DFT results

| Formula | Space group | System | Theory | Remark | Surface energy [J/m²] |
|---|---|---|---|---|---|
| (10-14)-oriented Ti2AgLaO6 surface | R32 | - | DFT-r2SCAN | - | 0.98 |
| Sr2CaGe2N2 | P21/m | (101) surface | DFT-r2SCAN | - | 0.89 |
| AlS3O9Cl3 | P-3 | (10-10) surface | r²SCAN+rVV10 | - | 0.06 |
| (213)-oriented Be4Cu3Pt surface | I4/mmm | - | DFT-r2SCAN | - | 2.01 |
| PdAuAl2 | Fm-3m | (211) surface | DFT-r2SCAN | perhaps lowered by a distortion | 1.13 |
| Ta5Nb4Ni28 | C2/m | (001) surface, no spin | DFT-r2SCAN | - | 2.70 |
| MgCu2Sn | P63/mmc | (20-21) surface | DFT-r2SCAN | - | 0.85 |
| (201)-oriented CaBaSi surface | Pnma | - | DFT-r2SCAN | - | 0.65 |
| (010)-oriented ordered K0.5Na0.5AlSb4 surface | Pm | - | r²SCAN+rVV10 | - | 0.73 |
| (01-1)-oriented Ti7La4Pb4O24 surface | P1 | - | DFT-r2SCAN | - | 0.99 |
| (21-31)-oriented Au3GdO6 surface | R-3 | - | DFT-r2SCAN | may be polar | 1.21 |
| CaTa2O6 (calcium metatantalate) | P42/mnm | (110) surface plane | DFT-r2SCAN | - | 1.07 |
| (3-2-12)-oriented Se9Te3 surface | R3 | - | r²SCAN+rVV10 | - | 0.24 |
| (20-1)-oriented LuBN2 surface | P21 | - | DFT-r2SCAN | - | 1.56 |
| (21-30)-oriented Ga2CaN2 surface | P-6m2 | - | DFT-r2SCAN | may be polar | 1.44 |
| (110)-oriented ordered Mg0.5Cd0.5SiAs2 surface | I-4 | - | DFT-r2SCAN | - | 0.69 |